Relaxed structures from a DFT study of CH2CH2OH adsorbed on Ru(0001) precovered with 2.0 CH2CHCHCH2 per nm²

They can include metastable forms and reference structures, such as a clean host or a free molecule. Learned potentials proposed many of the starting structures, and made any amorphous part.

A slab (C10H17ORu64), relaxed in rev-vdW-DF2 with the first 32 atoms held:
92
Lattice="10.8425 0 0 -5.4212 9.3898 0 0 0 22.5" pbc="T T F"
Ru 0 1.565 6
Ru 2.711 1.565 6
Ru 5.421 1.565 6
Ru 8.132 1.565 6
Ru -1.355 3.912 6
Ru 1.355 3.912 6
Ru 4.066 3.912 6
Ru 6.777 3.912 6
Ru -2.711 6.26 6
Ru 0 6.26 6
Ru 2.711 6.26 6
Ru 5.421 6.26 6
Ru -4.066 8.607 6
Ru -1.355 8.607 6
Ru 1.355 8.607 6
Ru 4.066 8.607 6
Ru 1.355 0.783 8.138
Ru 4.066 0.783 8.138
Ru 6.777 0.783 8.138
Ru 9.487 0.783 8.138
Ru 0 3.13 8.138
Ru 2.711 3.13 8.138
Ru 5.421 3.13 8.138
Ru 8.132 3.13 8.138
Ru -1.355 5.477 8.138
Ru 1.355 5.477 8.138
Ru 4.066 5.477 8.138
Ru 6.777 5.477 8.138
Ru -2.711 7.825 8.138
Ru 0 7.825 8.138
Ru 2.711 7.825 8.138
Ru 5.421 7.825 8.138
Ru 0.008 1.559 10.269
Ru 2.706 1.557 10.277
Ru 5.418 1.569 10.251
Ru 8.138 1.564 10.265
Ru -1.353 3.915 10.276
Ru 1.373 3.893 10.254
Ru 4.059 3.912 10.279
Ru 6.78 3.914 10.255
Ru -2.697 6.245 10.281
Ru -0.005 6.26 10.273
Ru 2.718 6.258 10.265
Ru 5.427 6.252 10.277
Ru -4.061 8.614 10.275
Ru -1.34 8.607 10.269
Ru 1.356 8.59 10.263
Ru 4.076 8.608 10.263
Ru 4.074 0.759 12.332
Ru 9.506 0.756 12.309
Ru -0.014 3.131 12.33
Ru 2.735 3.107 12.334
Ru 5.427 3.146 12.316
Ru 6.792 5.475 12.311
Ru -2.728 7.812 12.345
Ru 5.403 7.82 12.313
Ru 2.744 7.852 12.306
Ru 1.349 0.768 12.389
Ru 6.804 0.759 12.351
Ru 8.136 3.131 12.384
Ru -1.367 5.469 12.359
Ru 1.344 5.498 12.369
Ru 4.089 5.489 12.4
Ru -0.012 7.864 12.35
C 5.332 0.039 14.185
C 0.141 4.643 14.161
C 6.686 2.178 14.312
H 5.712 2.746 14.349
C 2.665 4.692 14.322
H 4.392 0.628 14.403
H 0.144 3.531 14.371
H 2.663 3.565 14.376
C 6.575 0.759 14.486
C 7.893 2.946 14.537
C 1.387 5.332 14.489
C 1.363 0.626 14.56
H -0.769 5.088 14.612
C 3.928 5.343 14.574
O -2.861 7.899 14.595
H -2.99 6.936 14.738
H -0.203 8.449 14.684
H 5.895 8.057 14.796
H 0.427 1.099 14.904
H 7.372 0.24 15.026
H 2.196 1.212 14.983
H 8.724 2.389 14.993
H 7.75 3.941 14.973
H 4.729 4.723 14.989
H 1.348 6.276 15.043
H 3.872 6.34 15.027
C -4.035 8.613 15.106
H -3.959 8.58 16.211

A slab (C10H17ORu64), relaxed in rev-vdW-DF2 with the first 32 atoms held:
92
Lattice="10.8425 0 0 -5.4212 9.3898 0 0 0 22.5" pbc="T T F"
Ru 0 1.565 6
Ru 2.711 1.565 6
Ru 5.421 1.565 6
Ru 8.132 1.565 6
Ru -1.355 3.912 6
Ru 1.355 3.912 6
Ru 4.066 3.912 6
Ru 6.777 3.912 6
Ru -2.711 6.26 6
Ru 0 6.26 6
Ru 2.711 6.26 6
Ru 5.421 6.26 6
Ru -4.066 8.607 6
Ru -1.355 8.607 6
Ru 1.355 8.607 6
Ru 4.066 8.607 6
Ru 1.355 0.783 8.138
Ru 4.066 0.783 8.138
Ru 6.777 0.783 8.138
Ru 9.487 0.783 8.138
Ru 0 3.13 8.138
Ru 2.711 3.13 8.138
Ru 5.421 3.13 8.138
Ru 8.132 3.13 8.138
Ru -1.355 5.477 8.138
Ru 1.355 5.477 8.138
Ru 4.066 5.477 8.138
Ru 6.777 5.477 8.138
Ru -2.711 7.825 8.138
Ru 0 7.825 8.138
Ru 2.711 7.825 8.138
Ru 5.421 7.825 8.138
Ru 1.35 3.922 10.25
Ru 2.721 1.546 10.262
Ru 0.017 1.572 10.256
Ru 5.421 1.566 10.269
Ru 8.146 1.567 10.283
Ru -1.356 3.905 10.271
Ru 4.078 3.919 10.253
Ru 6.788 3.902 10.264
Ru -2.692 6.241 10.257
Ru -0.006 6.257 10.278
Ru 2.714 6.258 10.278
Ru 5.426 6.258 10.269
Ru -4.071 8.61 10.267
Ru -1.344 8.605 10.264
Ru 1.353 8.601 10.288
Ru 4.082 8.608 10.271
Ru 4.074 0.806 12.307
Ru 6.758 0.811 12.335
Ru 2.742 3.118 12.331
Ru 5.451 3.137 12.303
Ru 8.139 3.148 12.322
Ru -1.349 5.435 12.345
Ru 1.345 5.464 12.326
Ru 6.766 5.451 12.348
Ru 2.747 7.841 12.336
Ru 5.449 7.806 12.334
Ru 9.459 0.734 12.374
Ru 1.339 0.837 12.356
Ru -0.027 3.078 12.351
Ru 4.074 5.467 12.377
Ru -2.715 7.848 12.361
Ru 0.014 7.823 12.377
C 1.197 2.306 14.204
C -3.951 6.992 14.162
C 2.557 4.456 14.29
H 1.575 5.017 14.334
C -1.428 7.028 14.306
H 2.969 8.228 14.304
C 3.495 9.25 14.285
H 0.262 2.909 14.421
H -1.444 5.899 14.366
H 6.906 5.877 14.371
H 6.708 2.043 14.508
C 2.449 3.039 14.468
C 3.761 5.241 14.52
C -2.699 7.676 14.485
C -0.156 7.669 14.537
O 6.804 1.064 14.603
H 5.991 7.421 14.639
H 1.091 1.353 14.753
H 4.454 9.033 14.791
H 3.252 2.525 15.007
H 4.596 4.685 14.968
H 3.601 6.215 14.997
H 0.636 7.039 14.956
H -2.729 8.618 15.042
H -0.187 8.674 14.973
C 8.101 0.758 15.195
H 8.645 1.699 15.376
H 7.881 0.278 16.167

A slab (C10H17ORu64), relaxed in rev-vdW-DF2 with the first 32 atoms held:
92
Lattice="10.8425 0 0 -5.4212 9.3898 0 0 0 22.5" pbc="T T F"
Ru 0 1.565 6
Ru 2.711 1.565 6
Ru 5.421 1.565 6
Ru 8.132 1.565 6
Ru -1.355 3.912 6
Ru 1.355 3.912 6
Ru 4.066 3.912 6
Ru 6.777 3.912 6
Ru -2.711 6.26 6
Ru 0 6.26 6
Ru 2.711 6.26 6
Ru 5.421 6.26 6
Ru -4.066 8.607 6
Ru -1.355 8.607 6
Ru 1.355 8.607 6
Ru 4.066 8.607 6
Ru 1.355 0.783 8.138
Ru 4.066 0.783 8.138
Ru 6.777 0.783 8.138
Ru 9.487 0.783 8.138
Ru 0 3.13 8.138
Ru 2.711 3.13 8.138
Ru 5.421 3.13 8.138
Ru 8.132 3.13 8.138
Ru -1.355 5.477 8.138
Ru 1.355 5.477 8.138
Ru 4.066 5.477 8.138
Ru 6.777 5.477 8.138
Ru -2.711 7.825 8.138
Ru 0 7.825 8.138
Ru 2.711 7.825 8.138
Ru 5.421 7.825 8.138
Ru 5.423 6.247 10.229
Ru 4.082 8.611 10.247
Ru 0.008 1.559 10.28
Ru 2.713 1.554 10.252
Ru 5.414 1.566 10.27
Ru 8.134 1.567 10.267
Ru -1.349 3.911 10.272
Ru 1.352 3.918 10.267
Ru 4.062 3.903 10.272
Ru 6.78 3.909 10.278
Ru -2.701 6.252 10.28
Ru 0.005 6.262 10.253
Ru 2.713 6.264 10.275
Ru -4.064 8.606 10.289
Ru -1.354 8.6 10.282
Ru 1.367 8.604 10.279
Ru 4.1 0.752 12.342
Ru 6.779 0.788 12.302
Ru 9.454 0.805 12.325
Ru -0.018 3.109 12.335
Ru 8.141 3.113 12.312
Ru 1.355 5.5 12.305
Ru 4.058 5.485 12.32
Ru 6.77 5.47 12.314
Ru -2.691 7.815 12.345
Ru 0.009 7.845 12.303
Ru 1.335 0.803 12.351
Ru 5.45 3.124 12.388
Ru 2.682 3.166 12.389
Ru -1.354 5.487 12.378
Ru 2.676 7.847 12.442
Ru 5.416 7.836 12.373
C 5.257 6.44 14.129
C 1.538 2.292 14.175
H 4.047 1.161 14.313
C 4.069 2.3 14.275
H 4.383 5.74 14.311
H 1.523 1.171 14.368
C 5.358 2.889 14.549
C 2.802 2.952 14.5
C -1.459 5.545 14.538
H 6.178 5.99 14.547
C 5.013 7.83 14.475
C 3.66 8.375 14.484
H 0.644 2.74 14.647
C 2.455 7.616 14.605
O -2.635 7.668 14.599
H 9.021 0.059 14.726
H -2.533 8.607 14.85
H 6.138 2.203 14.893
H -2.316 4.947 14.899
H -0.545 5.04 14.9
H 2.516 6.574 14.938
H -0.567 7.482 14.894
H 1.579 8.149 14.98
H 5.778 8.37 15.039
H 5.358 3.844 15.088
H 2.786 3.868 15.1
C -1.491 6.922 15.142
H -1.625 6.915 16.241

A slab (C10H17ORu64), relaxed in rev-vdW-DF2 with the first 32 atoms held:
92
Lattice="10.8425 0 0 -5.4212 9.3898 0 0 0 22.5" pbc="T T F"
Ru 0 1.565 6
Ru 2.711 1.565 6
Ru 5.421 1.565 6
Ru 8.132 1.565 6
Ru -1.355 3.912 6
Ru 1.355 3.912 6
Ru 4.066 3.912 6
Ru 6.777 3.912 6
Ru -2.711 6.26 6
Ru 0 6.26 6
Ru 2.711 6.26 6
Ru 5.421 6.26 6
Ru -4.066 8.607 6
Ru -1.355 8.607 6
Ru 1.355 8.607 6
Ru 4.066 8.607 6
Ru 1.355 0.783 8.138
Ru 4.066 0.783 8.138
Ru 6.777 0.783 8.138
Ru 9.487 0.783 8.138
Ru 0 3.13 8.138
Ru 2.711 3.13 8.138
Ru 5.421 3.13 8.138
Ru 8.132 3.13 8.138
Ru -1.355 5.477 8.138
Ru 1.355 5.477 8.138
Ru 4.066 5.477 8.138
Ru 6.777 5.477 8.138
Ru -2.711 7.825 8.138
Ru 0 7.825 8.138
Ru 2.711 7.825 8.138
Ru 5.421 7.825 8.138
Ru 0.01 1.563 10.25
Ru 4.075 8.585 10.22
Ru 2.712 1.568 10.28
Ru 5.427 1.551 10.28
Ru 8.143 1.566 10.253
Ru -1.352 3.911 10.269
Ru 1.359 3.92 10.257
Ru 4.065 3.905 10.261
Ru 6.792 3.907 10.267
Ru 2.711 6.246 10.269
Ru -2.697 6.252 10.28
Ru -0.001 6.26 10.284
Ru 5.429 6.267 10.272
Ru -4.067 8.614 10.274
Ru -1.348 8.612 10.273
Ru 1.362 8.617 10.29
Ru 1.356 0.789 12.313
Ru 4.04 0.773 12.317
Ru -0.008 3.115 12.296
Ru 5.437 3.14 12.316
Ru 8.145 3.129 12.32
Ru 1.339 5.481 12.326
Ru 6.769 5.466 12.314
Ru -2.714 7.831 12.344
Ru 0.017 7.824 12.316
Ru 2.702 7.812 12.329
Ru 5.423 7.86 12.318
Ru 9.501 0.777 12.393
Ru 2.675 3.11 12.421
Ru -1.376 5.471 12.386
Ru 4.087 5.472 12.381
Ru 6.728 0.804 12.452
C 5.237 4.642 14.179
C 3.843 8.796 14.158
H 2.949 8.106 14.308
H 5.348 3.535 14.37
C 9.024 0.802 14.481
C 7.672 1.357 14.474
C 2.729 4.387 14.476
C 3.93 5.202 14.491
C 6.468 0.593 14.61
C 2.688 2.961 14.591
H 6.103 5.178 14.611
C -1.529 5.536 14.551
O -2.723 7.643 14.589
H 4.741 8.33 14.603
H 7.622 2.43 14.72
H 1.797 4.938 14.691
H -2.385 4.938 14.911
H -0.618 5.032 14.921
H -0.652 7.478 14.905
H -2.675 8.585 14.852
H 5.584 1.111 14.992
H 9.784 1.35 15.048
H 3.58 2.45 14.968
H 1.751 2.526 14.952
H 3.878 6.153 15.028
H 1.125 8.946 14.95
C -1.577 6.917 15.148
H -1.719 6.911 16.247
